- Ag3VTe4 [P-43m]: HSE06 atomic volume 34.3 Å³ per atom
- orthorhombic CaAg<sub>4</sub>P<sub>2</sub> [#65], at 10 GPa: r2SCAN atomic volume 16.8 Å³ per atom
- tetragonal YInAl<sub>2</sub>N<sub>4</sub> [#82], ε<sub>biax</sub> = +1.5% in the (001) plane: PBEsol atomic volume 13.2 Å³ per atom
- rhombohedral GeSi<sub>8</sub>C [#160]: PET-OMat-S (machine-learned potential) atomic volume 18.6 Å³ per atom
- MgPbSeS [P1]: r2SCAN atomic volume 26.5 Å³ per atom
- In5GaSe3S3 [P3m1], +2.25% biaxial strain in the (0001) plane: rVV10 atomic volume 28.8 Å³ per atom
- rhombohedral BAlN<sub>2</sub> [#160]: PBEsol atomic volume 8.2 Å³ per atom
- tetragonal Ti<sub>4</sub>IrZn [#123]: LDA atomic volume 14.9 Å³ per atom
- Cr2Mn3Al [P4/mmm], -1.5% biaxial strain in the (001) plane: LDA atomic volume 10.6 Å³ per atom
- triclinic AuSH [#2]: HSE06+D3(BJ) atomic volume 18.0 Å³ per atom
- monoclinic Cu<sub>2</sub>HgGeS<sub>3</sub>Se [#8]: PET-MAD-S 1.6 (machine-learned potential) atomic volume 20.7 Å³ per atom
- monoclinic RbNaNb<sub>2</sub>O<sub>6</sub> [#6]: r2SCAN (remark: doubtful: the cell's symmetry or starting geometry may have kept it from a lower structure) atomic volume 13.1 Å³ per atom